Computed values

| Formula | Space group | Case | Method | Calculated direct gap E_g,dir [eV] | measured |
|---|---|---|---|---|---|
| trigonal Al3P2As | P3m1, #156 | - | LDA | 2.374 | - |
| orthorhombic SrPbTi2O6 | Amm2, #38 | - | SCAN | 3.014 | - |
| rhombohedral Li2BiSbO6 | R3, #146 | under biaxial strain of -1.6% in the (0001) plane | LDA | 1.884 | - |
| MoSSe | P-3m1 | -1.5% biaxial strain in the (0001) plane | HSE06@PBE | 2.387 | - |
| rhombohedral HfGeSi4N8 | R3m, #160 | - | PW91 | 1.455 | - |
| monoclinic Sc3InAl2N6 | Cm, #8 | under biaxial strain of -1.5% in the (001) plane | HSEsol | 2.285 | - |
| tetragonal SrCaZr2O6 | P4/mmm, #123 | - | HSE06@PBE | 5.597 | - |
| rhombohedral In2TeSe | R3m, #160 | - | HSE03 | 0.495 | - |
| NaLi2Sc3N3Cl3 | Cm | +2.4% biaxial strain in the (010) plane | AM05 | 3.457 | - |
| trigonal CdZrCSe | P3m1, #156 | uniaxial strain ∥ [0001]: -1% | LDA | 1.049 | - |
| CsCl-type CsBr | Pm-3m | -1.2% biaxial strain in the (110) plane | GLLB-SC | 8.310 | unstrained CsBr (CsCl type, Pm-3m): band gap 7.3 eV (mostly low-temperature values) |
| Al2NP | P3m1 | - | PBEsol0 | 0.763 | - |
| hexagonal Na6SbBi | P-6m2, #187 | under uniaxial strain of +2% in the [0001] direction, other dimensions fixed | PBE0 | 1.122 | - |
| monoclinic TaNbV2O10 | Pm, #6 | (100) plane strained biaxially by +2.4%, remaining dimensions unchanged | HSE06 | 3.203 | - |
| rhombohedral In3Al2NP4 | R3m, #160 | - | PBE0 | 0.830 | - |
| trigonal In3GaSe4 | P3m1, #156 | - | PBEsol+D3(BJ) | 0.242 | - |